r²SCAN predicts that tetragonal Al5As4Sb (space group I-4m2, tetragonal) (uniaxial [001] strain of +1%) has an average transverse strain of -0.314 %.
GGA-PBEsol gives Zn5MgS6 (space group C2/m) a lowest q = 0 optical phonon frequency ν_opt (minus sign if imaginary) of 40.76 1/cm.